optB88-vdW//r2SCAN+rVV10 gives the reaction Mo(PhEt)(PhEt·H)* + H2 → Mo(PhEt·H)(H2)* + PhEt (with the co-reactant's H-H bond parted) on amorphous SiO2 with 4.1 OH per nm², carrying the product of O-H* + Mo(PhEt)2 → O-Mo(PhEt)(PhEt·H)* (A = 1.45 nm² per cell) (remark: not checked against measurements; a lower path may exist; one patch of a glass that a learned potential made; the precursor's own reaction is doubtful; the slab has a lower form) an Ea from the adsorbed state of 1.06 eV and a ΔETS (vs. separated reactants) of 0.96 eV.

rev-vdW-DF2//r2SCAN+rVV10 predicts that the etch step (*Si)2(*SiCl)SiCl + NH3(g) → (*Si)2(*SiCl)Si(NH2) + HCl(g) (NH3 replacing Cl) on Cl-Si(100) surface (2×1, 1 Cl on each dimer atom) (simulation cell of 1.18 nm²) (remark: r2SCAN+rVV10 missed its lab check on barriers; a higher saddle may lie on the way; the saddle covers only a later part of the step) has an energy barrier measured from the path's initial state of 0.64 eV, a transition state energy ETS referenced to the free reactants of 0.39 eV and an overall activation energy (maximum energy rise from any state to any later state, desorption included) of 0.64 eV.

rev-vdW-DF2//r2SCAN+rVV10 predicts that the etch step (*N)3Si(NH2) + HF(g) → (*N)2SiF(NH2) + *NH (HF breaking the Si-N back bond) on amorphous Si3N4 with NH2 and NH surface densities of 4.3 and 4.3 nm⁻² (four-coordinate Si site, Si-N = 1.72/1.75/1.77/1.77 Å in the initial state, 1.77 Å bond dissociates, 1.16 nm² periodic cell) (remark: r2SCAN+rVV10 missed its lab check on barriers; a higher saddle may lie on the way; its edge-sharing tetrahedra may be unusually reactive; one patch of a glass that a learned potential made; one site of one small amorphous model; the saddle covers only a later part of the step; the surface is metastable, as it has a lower form) has an energy barrier from the adsorbed reactants to the transition state of 1.86 eV and a transition state energy ETS referenced to the free reactants of 0.89 eV.

rev-vdW-DF2//r2SCAN+rVV10 predicts that the reaction Cl* + H* → HCl(g) (recombinative desorption) at two neighbouring rebonded atoms at a step's foot (Ge-Cl and Ge-H) on otherwise Cl-covered Si(001)-2×1 with rebonded SB steps (4.73 nm² cell) (remark: r2SCAN+rVV10 missed its lab check on barriers; a state with two lone dangling bonds may have a lower, spin-polarized form; the saddle may be that of another motion) has an activation energy barrier (Ea) of 1.59 eV, an activation energy of the reverse reaction starting from the adsorbed products of 0.07 eV and an overall activation energy, largest rise from any state to a later one, with desorption included of 2.14 eV.